Computed values

| crystal | space group | system | theory | remark | result |
|---|---|---|---|---|---|
| tetragonal V-Ni-Bi compound VNi6Bi | P4/mmm, #123 | -2% biaxial strain in the (001) plane | PBEsol | without LO-TO splitting | top zone-centre optical mode 293 cm^-1 |
| rhombohedral cesium sodium mercury arsenide Cs2Na2HgAs2 | R-3m, #166 | - | r²SCAN | - | computed band-gap energy 1.02 eV |
| orthorhombic Pb4Ir2Pt2C3N | Fmmm, #69 | - | r²SCAN | doubtful: two programs disagree under PBEsol | unit cell dimension c 15.80 Å |
| monoclinic lithium barium zirconium sulfide Li2Ba2ZrS5 | C2/m, #12 | +1% biaxial strain in the (001) plane | r²SCAN | - | E(ε) − E(0) 1.467 meV per atom; mean in-plane stress (negative in compression) 0.988 GPa |
| orthorhombic Fe-Pt-Ni compound Fe4PtNi | Cmmm, #65 | - | PBEsol+SOC | - | electronic DOS in a window of about ±0.2 eV centered on the Fermi energy 0.924 states/eV per atom; highest spin moment of any atom 2.561 μB; max. abs. orbital moment on a single atom 0.064 μB |
| indium nitride InN | - | -1.6% uniaxial strain along [11-20] | PBEsol | - | minimum optical phonon frequency ω_min at the Γ point (imaginary modes negative) 81.63 cm^-1 |
| monoclinic calcium niobium oxide CaNb2O6 | C2/m, #12 | - | PET-OMAD-S (machine-learned potential) | - | bulk modulus B 96 GPa |
| trigonal zirconium ruthenium vanadium nitride Zr2RuVN4 | P3m1, #156 | on the lattice of Zr2NbVN4 | vdW-DF | - | electronic DOS in a window of about ±0.2 eV centered on the Fermi energy 0.568 states/eV per atom |
| W2CrFe | Fm-3m | - | MACE-MPA-0 (machine-learned potential) | - | volume 13.5 A^3/atom |
| tetragonal yttrium gallium aluminum arsenide YGa2AlAs4 | I-42m, #121 | - | PBEsol | - | c33 83.63 GPa; c44 14.07 GPa; Poisson's ratio νH in the Hill approximation 0.391; longitudinal wave velocity of the polycrystalline aggregate 4.212 km s⁻¹; transverse wave speed cT in a polycrystalline solid 1.784 km s⁻¹; θD from elastic constants 204.7 K |
| rhombohedral sodium silver chloride Na4AgCl5 | R-3m, #166 | - | HSE06 | - | minimum optical phonon frequency ω_min at the Γ point (imaginary modes negative) 42.62 cm^-1 |
| trigonal Ta2WSiC4 | P3m1, #156 | +1.6% biaxial strain in the (0001) plane | LDA | - | volume 12.8 A^3/atom |
| tetragonal Zr-Ag-Ga compound Zr2AgGa | P4/mmm, #123 | - | HSE06 | - | formation energy per atom -0.31 eV/atom |
| ZrV5C6 | P4/mmm | - | PET-MAD-S 1.6 (machine-learned potential) | - | bulk modulus B 229 GPa |
| orthorhombic indium aluminum arsenide In4AlAs5 | Imm2, #44 | - | r²SCAN+SOC | - | effective mass of electrons 0.03 m_e |
| monoclinic Be2Sn2PAs3 | C2, #5 | - | HISS | - | computed band-gap energy 1.62 eV |
| zinc-blende SnGe | - | - | LDA | - | volume 28.2 A^3/atom |
| cubic lithium gallium carbide LiGaC | F-43m, #216 | - | PBEsol | - | c44 106.9 GPa; Poisson's ratio νH in the Hill approximation 0.133; longitudinal wave velocity of the polycrystalline aggregate 7.762 km s⁻¹; transverse wave speed cT in a polycrystalline solid 5.051 km s⁻¹; θD from elastic constants 765.3 K |
| orthorhombic scandium nickel antimonide Sc2NiSb | Amm2, #38 | - | PBEsol | without LO-TO splitting | top zone-centre optical mode 246 cm^-1 |
| NiCo | Fddd | - | r²SCAN+rVV10 | - | volume 10.5 A^3/atom |
| triclinic NaLa2TaS5O | P1, #1 | - | PBEsol | doubtful | average high-frequency dielectric constant 7.922; n∞ (orientational average) 2.815 |
| B3NP2 | Imm2 | +1.5% uniaxial strain along [010] | LDA | - | E(ε) − E(0) 3.138 meV per atom; σ (uniaxial, tension positive) 7.054 GPa |
| Ca4TeSIBr | P2/m | - | r²SCAN | - | D_calc 3.767 g cm⁻³; average nearest-neighbour interatomic distance 2.941 Å; unit-cell edge length a 7.525 Å; b lattice parameter 4.296 Å; unit cell dimension c 7.604 Å; conventional unit cell angle β 109.2 degrees |
| monoclinic Al2Cu2S2TeSe | Cm, #8 | - | r²SCAN | doubtful | hole effective mass mh* harmonically averaged over directions 0.376 m_e |